1. W(110)/wz-AlN(0001)/W(110) heterostructure under short-circuit conditions, 10 cation planes thick, bcc W strained to fit the film, abrupt single-domain model: HSE06 band edges on the r2SCAN+rVV10 line-up (remark: this method missed its lab check) n-type SBH (polarization away from the interface) 2.19 eV, electron barrier Φ_e at the interface with positive bound polarization charge 3.07 eV, p-type SBH (polarization away from the interface) 3.50 eV, hole Schottky barrier height with polarization pointing toward the interface 2.62 eV
2. short-circuited TaN(111)/Al0.75Y0.25N(0001)/TaN(111) capacitor with a wurtzite film and N-terminated electrodes, 8 cation planes thick, ordered alloy with zigzag chains of the rarer cation, rock-salt TaN strained to fit the film, abrupt single-domain model: TASK on r2SCAN+rVV10 geometries (remark: the same calculation in HSE06 missed its lab check; the electrode is strained by up to 7.8%; an electrode reconstructed) n-type SBH (polarization away from the interface) 1.64 eV, electron barrier Φ_e at the interface with positive bound polarization charge 2.02 eV, p-type SBH (polarization away from the interface) 2.63 eV, hole Schottky barrier height with polarization pointing toward the interface 2.24 eV
3. Pt(111)/wz-Al0.67Sc0.33N(0001)/Pt(111) heterostructure under short-circuit conditions, 8 cation planes thick, ordered alloy with zigzag chains of the rarer cation, fcc Pt strained to fit the film, abrupt single-domain model, with 1/3 H added for each outermost cation at its top interface, polarized toward the top interface: RPBE on r2SCAN+rVV10 geometries (remark: the same calculation in HSE06 missed its lab check) n-type SBH (polarization away from the interface) 1.67 eV, electron barrier Φ_e at the interface with positive bound polarization charge 1.91 eV, p-type SBH (polarization away from the interface) 1.33 eV, hole Schottky barrier height with polarization pointing toward the interface 1.09 eV
4. Ir(001)/wz-AlN(0001)/Ir(001) heterostructure under short-circuit conditions, 8 cation planes thick, fcc Ir strained to fit the film, abrupt single-domain model: PBEsol on r2SCAN+rVV10 geometries (remark: the same calculation in HSE06 missed its lab check) n-type SBH (polarization away from the interface) 2.62 eV, electron barrier Φ_e at the interface with positive bound polarization charge 3.12 eV, p-type SBH (polarization away from the interface) 1.62 eV, hole Schottky barrier height with polarization pointing toward the interface 1.12 eV
5. Pd(111)/wz-AlN(0001)/Pd(111) heterostructure under short-circuit conditions, 8 cation planes thick, fcc Pd strained to fit the film, abrupt single-domain model: r2SCAN+rVV10 (remark: the same calculation in HSE06 missed its lab check) n-type SBH (polarization away from the interface) 3.61 eV, electron barrier Φ_e at the interface with positive bound polarization charge 3.23 eV, p-type SBH (polarization away from the interface) 1.31 eV, hole Schottky barrier height with polarization pointing toward the interface 1.68 eV
6. ferroelectric Pca2_1 Hf0.5Zr0.5O2(001) film sandwiched between W(110) electrodes under short-circuit conditions, 8 cation planes thick, ordered alloy, bcc W strained to fit the film, abrupt single-domain model, polarization counted from cubic fluorite, with Ti in place of all the outermost cations at its top interface, polarized toward the top interface: TASK on r2SCAN+rVV10 geometries (remark: the same calculation in HSE06 missed its lab check) n-type SBH (polarization away from the interface) 2.02 eV, electron barrier Φ_e at the interface with positive bound polarization charge 2.41 eV, p-type SBH (polarization away from the interface) 3.33 eV, hole Schottky barrier height with polarization pointing toward the interface 2.94 eV
7. shorted Hf0.5Zr0.5O2-based FeCAP (Pca21 phase, (001) orientation) with CoSi2(001) electrodes terminated by silicon, 8 cation planes thick, ordered alloy, fluorite-type CoSi2 strained to fit the film, abrupt single-domain model, polarization counted from cubic fluorite: HSE06 band edges on the r2SCAN+rVV10 line-up (remark: this method missed its lab check; the electrode is strained by up to 5.1%) n-type SBH (polarization away from the interface) 1.99 eV, electron barrier Φ_e at the interface with positive bound polarization charge 1.89 eV, p-type SBH (polarization away from the interface) 3.75 eV, hole Schottky barrier height with polarization pointing toward the interface 3.85 eV
8. a shorted capacitor of wurtzite AlN (0001) between Si-ended CoSi2(001) electrodes, 8 cation planes thick, fluorite-type CoSi2 strained to fit the film, abrupt single-domain model: r2SCAN+rVV10 (remark: the same calculation in HSE06 missed its lab check; an electrode reconstructed) n-type SBH (polarization away from the interface) 1.52 eV, electron barrier Φ_e at the interface with positive bound polarization charge 2.70 eV, p-type SBH (polarization away from the interface) 3.43 eV, hole Schottky barrier height with polarization pointing toward the interface 2.25 eV
9. ferroelectric Pca2_1 Hf0.5Zr0.5O2(111) film sandwiched between Ru(0001) electrodes under short-circuit conditions, 6 cation planes thick, ordered alloy, hcp Ru strained to fit the film, abrupt single-domain model, polarization counted from cubic fluorite, with 1 O removed for each outermost cation at its top interface, polarized toward the top interface: TASK on r2SCAN+rVV10 geometries (remark: the same calculation in HSE06 missed its lab check) n-type SBH (polarization away from the interface) 2.07 eV, electron barrier Φ_e at the interface with positive bound polarization charge 1.66 eV, p-type SBH (polarization away from the interface) 3.23 eV, hole Schottky barrier height with polarization pointing toward the interface 3.65 eV
10. short-circuited IrO2(101)/GaN(0001)/IrO2(101) capacitor with a wurtzite film and O-terminated electrodes, 8 cation planes thick, rutile IrO2 strained to fit the film, single domain: PBEsol with a finer k-mesh on r2SCAN+rVV10 geometries (remark: the same calculation in HSE06 missed its lab check; the electrode is strained by up to 5.6%; an interface reacted; in GaN, electron barriers came out too high and hole barriers too low) n-type SBH (polarization away from the interface) 0.50 eV, electron barrier Φ_e at the interface with positive bound polarization charge 1.10 eV, p-type SBH (polarization away from the interface) 1.41 eV, hole Schottky barrier height with polarization pointing toward the interface 0.81 eV
11. ferroelectric Pca2_1 ZrO2(001) film sandwiched between Cu(111) electrodes under short-circuit conditions, 8 cation planes thick, fcc Cu strained to fit the film, abrupt single-domain model, polarization counted from cubic fluorite: r2SCAN+rVV10 (remark: the same calculation in HSE06 missed its lab check) n-type SBH (polarization away from the interface) 1.97 eV, electron barrier Φ_e at the interface with positive bound polarization charge 2.30 eV, p-type SBH (polarization away from the interface) 2.44 eV, hole Schottky barrier height with polarization pointing toward the interface 2.11 eV
12. shorted metal-ferroelectric-metal structure of Pca2_1 ZrO2(001) with B-terminated ZrB2(0001) as top and bottom electrodes, 8 cation planes thick, AlB2-type ZrB2 strained to fit the film, abrupt single-domain model, polarization counted from cubic fluorite: r2SCAN+rVV10 (remark: the same calculation in HSE06 missed its lab check) n-type SBH (polarization away from the interface) 1.70 eV, electron barrier Φ_e at the interface with positive bound polarization charge 1.84 eV, p-type SBH (polarization away from the interface) 2.76 eV, hole Schottky barrier height with polarization pointing toward the interface 2.62 eV
13. a shorted capacitor of tetragonal (P4mm) BaTiO3 (001) between Ni-ended NiAl(001) electrodes, 16 cation planes thick, ending in TiO2 below and BaO above, CsCl-type NiAl strained to fit the film, abrupt single-domain model, polarized toward the top interface, reached by spontaneous reversal from the opposite polarity: spin-polarized r2SCAN+rVV10 on geometries relaxed without spin (remark: the same calculation in HSE06 missed its lab check; a band edge is near the Fermi level in r2SCAN+rVV10, so carriers may spill into the film) n-type SBH (polarization away from the interface) 0.30 eV, electron barrier Φ_e at the interface with positive bound polarization charge 0.20 eV, p-type SBH (polarization away from the interface) 1.92 eV, hole Schottky barrier height with polarization pointing toward the interface 2.02 eV
14. shorted BaTiO3-based FeCAP (P4mm phase, (001) orientation) with V(001) electrodes, 17 cation planes thick, ending in TiO2, bcc V strained to fit the film, abrupt single-domain model: LDA on r2SCAN+rVV10 geometries (remark: the same calculation in HSE06 missed its lab check; the electrode is strained by up to 5.9%; carriers spilled into the film in r2SCAN+rVV10, so barriers and fields reflect a pinned band edge, not the interface) n-type SBH (polarization away from the interface) -0.01 eV, electron barrier Φ_e at the interface with positive bound polarization charge -0.22 eV, p-type SBH (polarization away from the interface) 1.78 eV, hole Schottky barrier height with polarization pointing toward the interface 1.99 eV
15. Ag(111)/wz-AlN(0001)/Ag(111) heterostructure under short-circuit conditions, 8 cation planes thick, fcc Ag strained to fit the film, abrupt single-domain model: RPBE on r2SCAN+rVV10 geometries (remark: the same calculation in HSE06 missed its lab check; the electrode is strained by up to 5.3%; an electrode reconstructed) n-type SBH (polarization away from the interface) 3.37 eV, electron barrier Φ_e at the interface with positive bound polarization charge 2.18 eV, p-type SBH (polarization away from the interface) 0.94 eV, hole Schottky barrier height with polarization pointing toward the interface 2.13 eV
16. shorted PbTiO3-based FeCAP (P4mm phase, (001) orientation) with Pt(001) electrodes, 17 cation planes thick, ending in TiO2, fcc Pt strained to fit the film, abrupt single-domain model, with Nb in place of all the outermost cations at its top interface, polarized away from the top interface: TASK on r2SCAN+rVV10 geometries (remark: the same calculation in HSE06 missed its lab check) n-type SBH (polarization away from the interface) 0.55 eV, electron barrier Φ_e at the interface with positive bound polarization charge 0.73 eV, p-type SBH (polarization away from the interface) 2.01 eV, hole Schottky barrier height with polarization pointing toward the interface 1.83 eV